- Al(CH3CH(CH3)O)(N(CH3)2) adsorbed on Al-terminated Al3Ti(110): rev-vdW-DF2 shortest adsorbate-to-substrate Al–Ti bond distance 2.56 angstrom, nearest-neighbor distance from adsorbate Al to surface Al 2.75 angstrom, shortest adsorbate-to-substrate O–Al bond distance 2.00 angstrom, shortest adsorbate-to-substrate N–Al bond distance 2.16 angstrom, d(C–C) in the adsorbate 1.52 angstrom, adsorbate Al–O bond length 1.84 angstrom
- near-interface V_O at Si(001)/SiO2, interface model 2, 1.4 Å into the amorphous SiO2 from interface 1, total charge 0, reaction: Si-Si + H2O → Si-OH + H-Si: r2SCAN + harmonic transition-state theory (remark: one path at one site in one model; the reactants have a lower arrangement; only H's modes are counted, with one too many at the saddle; no tunnelling; not checked against measurements) forward H/D kinetic isotope effect at 125 °C 1.9, forward H/D kinetic isotope effect at 400 °C 1.4
- dried amorphous SiO2, with strained, exposed Si and 1.4 free OH per nm², C atom (bonded to O and 2 C) of intact adsorbed acetone, coverage 0.69 per nm²: PBEsol ΔSCF on r2SCAN+rVV10 geometries (remark: its lab check passed, but had no case like this; one small patch, and a learned potential made the glass; the surface is metastable, as it has a lower form; at best metastable, as a reacted form is lower; less sure, as electrons probably drifted into a level that the hole pulls down) C 1s XPS binding energy referred to the vacuum level of the surface before adsorption and calibrated to a single measured peak 294.52 eV
- indium zinc oxide (amorphous, 1 In per 2 Zn), O atom (of a hydroxyl; neighbours Zn at 2.00 Å (which has 4 O), In at 2.17 Å (6 O), In at 2.24 Å (6 O); H at 1.020 Å; 1.02 Å from the defect) at interstitial H (charge +1; as a hydroxyl; nearest metals Zn at 2.3 Å, Zn at 2.4 Å, In at 2.4 Å, Zn at 2.4 Å and In at 2.8 Å): HSE06 ΔSCF on r2SCAN geometries (remark: a learned potential made the glass; without the cell's charged background, about 0.2 eV higher per unit of positive charge) O 1s XPS binding energy shift vs. the mean over O atoms in the defect-free film 1.22 eV
- bare Ru(0001), reaction [CHO2]* + HfCp(NMe2)3 → NMe2* + [CHO2]Hf(C5H5)(NMe2)2* (HfCp(NMe2)3 = (cyclopentadienyl)tris(dimethylamido)hafnium) at a full inhibitor layer of HCOOH (bound by HCOOH → CHO2* + ½ H2; 7.6 per nm²), 1.57 nm² cell: rev-vdW-DF2//r2SCAN+rVV10 (remark: not checked against measurements; a surface atom is drawn up, over an unknown barrier; from a constrained structure, not a true saddle; its electronic state is in doubt) E_TS relative to the separated reactants 3.53 eV, energy barrier with respect to the adsorbed state 4.44 eV
- Al(CH3CH(CH2)CH3)2(Me-amd)* on Al–Ir-terminated IrAl(110), Me-amd: N,N'-dimethylacetamidinate: r2SCAN+rVV10//rev-vdW-DF2 (remark: the same calculation in rev-vdW-DF2 missed its lab check) adsorption energy E_ads (negative = bound) -2.68 eV, formation energy relative to Al(s), CH4(g), NH3(g) and H2(g) 6.97 eV
- Cu(111) (clean surface), N atom (in FN; bonded to F, and to 3 Cu of the surface) of reacted NF3 (split into FN (on Cu) and 2 × F (on Cu)), surface coverage 1.14 nm⁻²: RPBE ΔSCF on r2SCAN+rVV10 geometries (remark: not checked against measurements; other products may be lower) N 1s CLS relative to N coordinated to 3 F in an isolated NF3 molecule, with the pre-adsorption surface work function added -11.29 eV
- 3C-SiC (space group F-43m), Si-site B (B_Si), 3C polytype, charge 0, spin 1/2, about C3v symmetry, nucleus: Si with 4 C at 1.88 to 1.91 Å, 4.9 Å from the atom with the most spin, mean of 3 alike: DD-PBE0 on HSE06 geometries (remark: the isotropic part lacks core polarization) isotropic part of the ²⁹Si hyperfine tensor -4.11 MHz, axial component b of the ²⁹Si hyperfine tensor (A∥ = a + 2b) -2.35 MHz
- bixbyite In2O3 (space group Ia-3), Li on In's site, charge -2, on the In site with 6 O at 2.13 to 2.23 Å, atom: O with 1 Li at 2.06 Å and 3 In at 2.13 to 2.17 Å, 2.1 Å from the defect: PBEsol ΔSCF on r2SCAN geometries (remark: such values missed their lab check) binding-energy shift of the O 1s photoemission peak from its position in the defect-free material -1.22 eV
- free pair of neutral neon and indium atoms, lowest-lying state found, classical elastic scattering, repulsive part of the interaction, vs. relative kinetic energy: scalar-relativistic PBE0 (remark: not checked against measurements) momentum-transfer cross section at 100 eV 3.45 Å², momentum-transfer cross section at 300 eV 2.03 Å², momentum-transfer cross section at 1000 eV 0.992 Å², momentum-transfer cross section at 3000 eV 0.466 Å²
- SiFI* → SiI* + F* on the Si-terminated NiSi2(111) surface: r2SCAN+rVV10//rev-vdW-DF2 (remark: the same calculation in rev-vdW-DF2 missed its lab check; only an estimate, as no saddle converged) activation barrier relative to the adsorbed reactant 0.60 eV
- the gas-phase ion-pair formation e⁻ + InH3(C2H4) → InH2(C2H4)⁺ + H⁻ + e⁻: ωB97M-V//ωB97X-D3(BJ) (remark: not checked against measurements) thermochemical threshold at 0 K 8.35 eV
- Si(100)(2×1)-Cl, one Cl atop each dimer atom, etch step (*Ge)2(*GeCl)SiCl + Cl2(g) → (*Ge)2SiCl2 + *GeCl2 (Cl2 breaking the Si-Ge dimer bond; Ge in place of three of the site's Si neighbours), lateral cell area of 1.18 nm²: r2SCAN+rVV10 r(Si–Cl) for the newly formed bond, product 2.12 angstrom, r(Ge–Cl) for the newly formed bond, product 2.26 angstrom
- aqueous conversion of [Sn(C2H3N3)(OH)(H2O)2]⁺ (distorted seesaw, singlet, ligand bound by 1 ring N, protonated at ring N) to [Sn(C2H3N3)(OH)(H2O)]⁺ (trigonal pyramidal, singlet, ligand bound by 1 ring N, protonated at ring N), balanced by liquid water; ligand, in any protonation state: 1,2,4-triazole: LC-ωPBE-D3(BJ)/SMD//B3LYP-D4 with no outer waters (remark: not checked against measurements) standard Gibbs energy change (ΔG°, 25 °C) -10.5 kJ/mol
- adsorbed WBr3 on Si-terminated tetragonal WSi2(112): rev-vdW-DF2 (remark: this method missed its lab check) adsorption energy E_ads (negative = bound) -5.65 eV, formation energy referenced to solid W and gas-phase HBr and H2 -3.82 eV
- isolated slab with 6 metal-atom layers built from bulk P42/nmc Hf0.5Zr0.5O2 in the (110) orientation, indexed on a 3.6 × 3.6 × 5.2 Å cell, Hf and Zr in alternate planes, with 1 × (3 O replaced by 2 N) on each face per 26 Å² cell: one-shot HSE06 on r2SCAN+rVV10 orbitals and geometries (remark: not checked against measurements) E_rel of the parent crystal (reference: bulk monoclinic P21/c) 125.9 meV per cation
- HF adsorbed on the (110) facet of Mo3Si with Si as the terminating layer: RPBE//rev-vdW-DF2 (remark: the same calculation in rev-vdW-DF2 missed its lab check) adsorption energy E_ads (negative = bound) -0.01 eV
- the aqueous equilibrium [TiO(OH)4]²⁻ + C6H6O2 ⇌ [TiO(C6H4O2)(OH)2]²⁻ + 2 H2O, ligand, in any protonation state: catecholate: r2SCAN-D4/SMD//B3LYP-D4 with no outer waters (remark: not checked against measurements, and ωB97M-V/SMD's mean absolute error on binding constants is 8.1 log units) common logarithm of the reaction equilibrium constant at 25 °C 13.5
- gas-phase reaction AlMe2(OPh) → AlMe2 + OPh: a collision-limit estimate on r2SCAN-D4//PBE0-D3(BJ) (remark: not checked against measurements) upper-limit estimate of log10(k_∞ / s⁻¹) at T = 200 °C -25.6, upper-limit estimate of log10(k_∞ / s⁻¹) at T = 300 °C -17.8, upper-limit estimate of log10(k_∞ / s⁻¹) at T = 400 °C -12.3
- 180° domain wall of (100) orientation in ZrO2 in its polar orthorhombic Pca2_1 structure, keeping the tetragonal pattern, polar layers in register, biaxial ε = -2% transverse to the polar axis: DFT (PBEsol) (remark: not checked against measurements) areal energy density of the domain wall 219 mJ/m², barrier for rigid one-step wall motion, O staying in its cation tetrahedron 57.0 mJ/m², polarisation jump ΔP across the wall, oxygen not leaving its cation tetrahedron 122.0 μC cm⁻²
- clean NiAl(110), surface Ni atom (bonded to 6 Al and 4 Ni, and to C of the adsorbate; level with the adsorbate-free surface's top heavy atom) beside reacted CF3 (split into CF2 (on Ni) and F (on Al)), surface coverage 1.08 nm⁻²: r2SCAN on r2SCAN+rVV10 geometries (remark: other products may be lower) Bader charge on Ni in the ground state -1.26 e, Bader charge of Ni with the core hole (hole charge included) -0.59 e
- MgO (space group Fm-3m), Sc on Mg's site: DD-RSH-CAM (remark: this method missed its lab check on levels) zero-phonon line for hole capture in charge state 0 7.72 eV, lattice relaxation energy for hole capture by the 0 charge state 1.38 eV, ⟨ħω⟩ (h⁺ capture, initial q = 0) 79 meV, Huang–Rhys factor (lower bound) for hole capture in the 0 charge state 17.3, ΔE_b (classical, nonradiative hole capture, q = 0) 7.30 eV, PL peak position for radiative hole capture by the 0 charge state 6.34 eV
- the gas-phase dissociation CH3CHFCH3⁺ → CH3CHF⁺ + CH3, parent molecule: 2-fluoropropane: ωB97M-V//ωB97X-D3(BJ) (remark: not checked against measurements) D(0 K) 0.89 eV
- an interstitial N2 molecule in amorphous Ga2O3, at a site beside a void where it rests at charge 0 as an N2 molecule, with N bonded to no metal, and N bonded to no metal, Fermi level at the conduction band minimum, against N2 gas: HSE06 (relaxed in HSE06) (remark: a learned potential made the glass; not checked against measurements; without dispersion; one site in one model) defect formation energy, q = 0 0.20 eV
- MoO2Cl2* + H* → MoO2Cl* + HCl* over Mo(321) at an H precoverage of 10.8 per nm², simulation cell of 1.11 nm² in the surface plane: rev-vdW-DF2 (remark: this method missed its lab check on clean surfaces' barriers; a pose with a barely broken bond is lower; an adsorbed state may be short-lived; it may split as it lands; the layer rearranges into a higher form than its reference, and a lower one may exist; only an estimate, as no saddle converged) activation barrier with respect to the separately adsorbed reactants 2.00 eV
- a vacancy of Se beside a vacancy of Se in the same plane in free-standing monolayer 1T-HfSe2: r2SCAN+rVV10+SOC (remark: a shallow level, mostly set by the cell's size; depends on the cell's size; an unsure charge correction; such values missed their lab check) ε(1+/2+) − E_v 0.31 eV, E_c − ε(1+/2+) 0.47 eV, position of the +2/+1 defect transition level relative to E_vac -5.41 eV
- (001)-(2×1) surface of Si0.75Ge0.25, hydrogen-terminated away from the reaction site, reaction SiH2Cl2(g) → SiH2Cl* + Cl* (dissociative adsorption) at the two atoms of one dimer (bare Si and bare Si), 2.41 nm² slab cell: transition-state theory on HSE06-D3(BJ)//r2SCAN+rVV10 (remark: r2SCAN+rVV10 missed its lab check on barriers; one random arrangement of the alloy) log10 of the number of barrier crossings per second per free site from the gas at 1 Torr, 400 °C 4.3, log10 of the number of barrier crossings per second per free site from the gas at 1 Torr, 600 °C 3.7, log10 of the number of barrier crossings per second per free site from the gas at 1 Torr, 800 °C 3.3, log10 of the number of barrier crossings per second per free site from the gas at 1 Torr, 1000 °C 3.1
- β-Si3N4(0001), surface coverage 6.0 NH2 nm⁻² and 6.0 NH nm⁻², reaction N-H* + GaEt3 → N-GaEt2* + C2H6 (first ligand exchange), 1.50 nm² slab cell: transition-state theory on HSE06-D3(BJ)//r2SCAN+rVV10 (remark: r2SCAN+rVV10 missed its lab check on barriers) common logarithm of the rate constant in s⁻¹ for the adsorbed reactant to cross the barrier at 100 °C -4.5, common logarithm of the rate constant in s⁻¹ for the adsorbed reactant to cross the barrier at 200 °C -0.9, common logarithm of the rate constant in s⁻¹ for the adsorbed reactant to cross the barrier at 300 °C 1.5, common logarithm of the rate constant in s⁻¹ for the adsorbed reactant to cross the barrier at 400 °C 3.2
- aqueous half-reaction [MoO2(OH)2(H2O)] + H⁺ + e⁻ ⇌ [MoO(OH)3(H2O)]: ωB97M-V/C-PCM//B3LYP-D4 with no outer waters (remark: the same calculation in ωB97M-V/SMD missed its lab check) standard potential E° vs. SHE 0.17 V
- net reaction IrF6(gas) + 3 HCHO(gas) → Ir(solid) + 3 CO(gas) + 6 HF(gas): ωB97M(2) with measured sublimation enthalpies (remark: the same calculation in ωB97M-V missed its lab check) enthalpy of reaction at 298 K -7.06 eV
- C (space group Fd-3m), Au on C's site, charge -1, 2 unpaired electrons, no free-carrier scattering, 1e20 defects/cm³: r2SCAN + T-matrix and Boltzmann transport (remark: this method missed its lab check on dopants that give free carriers; leaves out scattering by the defect's spin or reorientation; rough, as its spin state depends on the k-points) mean phonon-defect scattering rate τ⁻¹ at 4 THz from the force-constant perturbation V_K alone 11 ns⁻¹, mean phonon-defect scattering rate τ⁻¹ at 6 THz from the force-constant perturbation V_K alone 170 ns⁻¹, mean phonon-defect scattering rate τ⁻¹ at 8 THz from the force-constant perturbation V_K alone 670 ns⁻¹, mean phonon-defect scattering rate τ⁻¹ at 12 THz from the force-constant perturbation V_K alone 130 ns⁻¹, mean phonon-defect scattering rate τ⁻¹ at 16 THz from the force-constant perturbation V_K alone 180 ns⁻¹, mean phonon-defect scattering rate τ⁻¹ at 24 THz from the force-constant perturbation V_K alone 120 ns⁻¹
- a free-standing (101) film of 6 cation layers cut from rutile (P42/mnm) TiO2, 2×1 cell, with 5 H2O taken up on each face per 50 Å² cell: r2SCAN+rVV10 (remark: not checked against measurements; some molecules are loosely bound and turn easily; sensitive to the arrangement of H; the k-mesh can miss a band edge) EA (bulk band edge, higher-vacuum-level surface) 3.93 eV, χ (bulk CBM, lower-E_vac side) 3.66 eV